DFT results

Sn₄AsBr₅ (C2/m) by PET-OMat-S (machine-learned potential) → heat of formation -0.68 eV atom⁻¹
Ga3In2N4Sb (Imm2) by GGA-PBEsol → heat of formation -0.14 eV atom⁻¹
HfPt2 (I4/mmm) by MS-B86bl → heat of formation -1.05 eV atom⁻¹
ordered InP₀.₇₅As₀.₂₅ (P3m1) by GGA-PBEsol → heat of formation -0.19 eV atom⁻¹
Bi₂N (R3̄m) by r2SCAN+D3(BJ) → heat of formation 0.72 eV atom⁻¹
Ca5Se4Te (I4/m) by r2SCAN+D3(BJ)-ATM → heat of formation -2.26 eV atom⁻¹
SrBi₂Sc₂O₇ (R32) by r2SCAN meta-GGA → heat of formation -2.51 eV atom⁻¹
TiRuAl₅ (P4/mmm) by SCAN → heat of formation -0.53 eV atom⁻¹
BeZn₃S₂Se₂ (Amm2) by GGA-PBEsol → heat of formation -0.77 eV atom⁻¹
Pb₃GeO (Imma) by MACE-MPA-0 (machine-learned potential) → heat of formation -0.27 eV atom⁻¹
SrAg₂Au (R3m) by vdW-DF-cx → heat of formation -0.32 eV atom⁻¹
In₄NAs₂Sb (I4̄) by rev-vdW-DF2 (remark: doubtful: it includes the strain energy of another functional's geometry) → heat of formation 0.00 eV atom⁻¹